DFT results

compound	symmetry	case	theory	remark	result
MnP-type PdSi	Pnma, #62	(110) surface plane, 8.7 Å thick film	OFR2	doubtful: it includes the strain energy of another functional's geometry	specific surface energy 1.47 J/m²
orthorhombic Cu2GeSe3	Cmc21, #36	(100) surface plane, 5.8 Å thick film	PBEsol	-	electron affinity 4.52 eV
Ca3Cu2Al7	C2/m	(100) surface, 9.0 Å film	r2SCAN	-	work function Φ 3.53 eV
monoclinic Ni5Ta2	C2/c, #15	Ta_i[0] defect, 28-atom supercell, Ni-rich conditions	MACE-MPA-0 (machine-learned potential)	-	E_f 6.20 eV
monoclinic ordered Zr0.25Ti0.75Te3	Cm, #8	-	HSEsol	-	D(E) averaged from about 0.4 eV below to about 0.4 eV above EF 0.241 states/eV per atom
tetragonal Nb2TaGe2	P4/mbm, #127	As_Ge defect, 1-in-12 replacement	r2SCAN	-	substitution energy E_sub 0.18 eV
triclinic In4CoFe3Ti8	P1, #1	-	PET-OMat-S (machine-learned potential)	-	aggregate shear-wave velocity VS 2.282 km s⁻¹; Debye temperature from elastic wave velocities 297.6 K
MoO3-II	P21/m, #11	Ge_Mo defect, 1-in-8 replacement	LDA	doubtful: it includes the strain energy of another functional's geometry	substitution energy E_sub 6.31 eV
tetragonal InY4Se2S	I4/mmm, #139	-	HSEsol	-	stiffness matrix element C33 202.1 GPa; stiffness matrix element C44 30.79 GPa; E_mix (ref. Y4InSe3 and Y4InS3, both I4/mmm) 2.694 meV/atom; Hill-averaged Poisson ratio 0.250; vL (polycrystal) 4.992 km s⁻¹; aggregate shear-wave velocity VS 2.881 km s⁻¹
tetragonal W4V5Ta	P4/mmm, #123	-	PET-MAD-S 1.6 (machine-learned potential)	-	Hill-averaged shear modulus GH 70.24 GPa; Young's modulus (Voigt–Reuss–Hill average) 188.2 GPa; stiffness matrix element C11 312.3 GPa; stiffness matrix element C12 139.0 GPa; stiffness matrix element C13 139.4 GPa; stiffness matrix element C33 302.2 GPa
tetragonal HfGe2BiO8	I-4m2, #119	-	r2SCAN	-	computed Eg 0.00 eV
KSnH	P21/m	-	r2SCAN+SOC	doubtful: it includes the strain energy of another functional's geometry	enthalpy of formation -0.27 eV per atom
orthorhombic NiZrSi	Imm2, #44	Nb_Zr defect (site 1 of 2), 1-in-8 replacement	TM	-	D(E) averaged from about 0.4 eV below to about 0.4 eV above EF 0.567 states/eV per atom
cubic OsSr2H6	Fm-3m, #225	(110) surface plane, 8.0 Å thick film	BLYP	-	computed min. direct gap 1.357 eV
orthorhombic SnGa4Pd3Ba2	C222, #21	La_Ba defect, 1-in-6 replacement	HSE06	doubtful: it includes the strain energy of another functional's geometry	substitution energy E_sub -0.88 eV
RbKS	Pnma	(110) surface, 10.6 Å film	HSE06	-	ionization potential 3.53 eV
CdBr2	R-3m	sheet, 3 layers	LDA	doubtful	harmonic mean of the directional hole effective masses 0.813 m_e
orthorhombic Rb2As3	Fmmm, #69	Cu_i[0] defect, 30-atom supercell, Rb-rich conditions	MACE-MPA-0 (machine-learned potential)	doubtful	E_f 1.03 eV
rhombohedral PtCoIr2	R3m, #160	(11-20) surface plane, 4.0 Å thick film	HISS	-	computed Eg 0.00 eV
YRh4B4	P42/nmc	-	rSCAN	-	D(E) averaged from about 0.4 eV below to about 0.4 eV above EF 0.394 states/eV per atom
cubic Al2Sc6CO	Fm-3m, #225	Si_Al defect, 1-in-8 replacement	r2SCAN	-	a 8.848 angstrom; average bond length at the dopant site (12 nearest neighbors) 3.105 angstrom; change in average atomic volume -0.703 %
AlCuMg2	-	(0001) surface slab, thickness: approx. 13 Å, indexing: ordered cell, substitution: Ca for outermost Mg	PBEsol	-	D(E) averaged from about 0.2 eV below to about 0.2 eV above EF 0.509 states/eV per atom
Cr2B	I4/mcm	Cu substituting for Cr, 1 in 16	PBEsol	-	D(E) averaged from about 0.4 eV below to about 0.4 eV above EF 0.785 states/eV per atom
trigonal AlTaTi2C2	P-3m1, #164	-	PBEsol	-	enthalpy of formation -0.80 eV per atom